First-principles data

* brownmillerite Sr$_{2}$In$_{2}$O$_{5}$, substitutional K impurity at the Sr site, 12.5% K doping: HSE06 computed HOMO-LUMO energy gap ΔE$_{HL}$ 0.000 eV